DFT results

Within HSE06, interstitial H in Pb6B10O21 (P-1) is found to have a transition level ε(1+/1-) measured from the VBM of 2.96 eV and a transition level ε(1+/1-) measured down from the CBM of 1.40 eV.
N vacancy in Al17O21N3 (P1) (site 1a at 0.86 0.09 0.84) was studied in r²SCAN with HSE06 band edges (remark: further charges may be stable), where its transition level ε(3+/2+) measured from the VBM equals 1.35 eV, its transition level ε(3+/2+) measured down from the CBM equals 4.51 eV, its transition level ε(2+/1+) measured from the VBM equals 1.82 eV, its transition level ε(2+/1+) measured down from the CBM equals 4.04 eV, its transition level ε(1+/0) measured from the VBM equals 5.45 eV and its transition level ε(1+/0) measured down from the CBM equals 0.42 eV.
C_O in monoclinic zirconium oxide (P2_1/c) was studied in HSE06, where its transition level ε(3+/2-) measured from the VBM equals 2.95 eV and its transition level ε(3+/2-) measured down from the CBM equals 2.26 eV.
Within r²SCAN with HSE06 band edges, V_O in Ba3SrO4 (Cmmm) (4i site at (0, 0.26, 0)) (remark: further charges may be stable) is found to have a transition level ε(2+/1+) measured from the VBM of 2.40 eV and a transition level ε(2+/1+) measured down from the CBM of 1.00 eV.
Within r²SCAN+rVV10 with HSE06 band edges, Mg on Cu's site in stannite Cu2CdSiTe4 (I-42m) is found to have a transition level ε(1+/0) measured from the VBM of 1.27 eV and a transition level ε(1+/0) measured down from the CBM of 0.02 eV.
P_Si in X1-yttrium monosilicate was studied in DD-RSH-CAM, where its transition level ε(1+/1-) measured from the VBM equals 6.42 eV and its transition level ε(1+/1-) measured down from the CBM equals 1.76 eV.
Within r²SCAN with HSE06 band edges, F_S in Cu2Ga2Se3S (C2) is found to have a transition level ε(1+/1-) measured from the VBM of 1.09 eV and a transition level ε(1+/1-) measured down from the CBM of 0.45 eV.
Within HSE06, Se_Si in silicon(IV) selenide (I-42d) is found to have a transition level ε(2+/1+) measured from the VBM of 0.54 eV, a transition level ε(2+/1+) measured down from the CBM of 2.74 eV, a transition level ε(1+/0) measured from the VBM of 0.67 eV, a transition level ε(1+/0) measured down from the CBM of 2.61 eV, a transition level ε(0/1-) measured from the VBM of 1.84 eV and a transition level ε(0/1-) measured down from the CBM of 1.44 eV.
Interstitial Mg in monoclinic HfO2 (P21/c) was studied in HSE06 (remark: further charges may be stable), where its transition level ε(2+/1+) measured from the VBM equals 5.12 eV, its transition level ε(2+/1+) measured down from the CBM equals 0.60 eV, its transition level ε(1+/0) measured from the VBM equals 5.14 eV and its transition level ε(1+/0) measured down from the CBM equals 0.58 eV.
Within r²SCAN+rVV10 with HSE06 band edges, N_S in GeAsS (Pnna) is found to have a transition level ε(0/1-) measured from the VBM of 0.89 eV and a transition level ε(0/1-) measured down from the CBM of 1.70 eV.
Within HSE06, H_i–Si_In in CuAu-type InGaAs2 (compositionally ordered alloy) is found to have a transition level ε(2+/0) measured from the VBM of 0.32 eV and a transition level ε(2+/0) measured down from the CBM of 0.31 eV.
Zr_La in LaTa3O9 (C2/m) was studied in r²SCAN with HSE06 band edges, where its transition level ε(1+/0) measured from the VBM equals 3.79 eV and its transition level ε(1+/0) measured down from the CBM equals 0.00 eV.
F_i–O_F in α-calcium difluoride was studied in HSE06, where its transition level ε(0/1-) measured from the VBM equals 3.88 eV and its transition level ε(0/1-) measured down from the CBM equals 5.58 eV.
Within HSE06, Ag_Hg in mercury(II) hydroxide nitrate (P2_1/c) is found to have a transition level ε(1+/0) measured from the VBM of 0.47 eV, a transition level ε(1+/0) measured down from the CBM of 3.31 eV, a transition level ε(0/1-) measured from the VBM of 1.97 eV and a transition level ε(0/1-) measured down from the CBM of 1.81 eV.
Within DD-RSH-CAM, Sb_Si in MgSi2B12 (Pnma) (4c (0.42, 0.25, 0.1)) (remark: further charges may be stable) is found to have a transition level ε(1+/0) measured from the VBM of 2.65 eV and a transition level ε(1+/0) measured down from the CBM of 0.09 eV.
Sr_Ag in kesterite-type Ag2ZnGeSe4 (2c (0, 0.5, 0.25)) was studied in HSE06, where its transition level ε(1+/0) measured from the VBM equals 1.25 eV and its transition level ε(1+/0) measured down from the CBM equals 0.01 eV.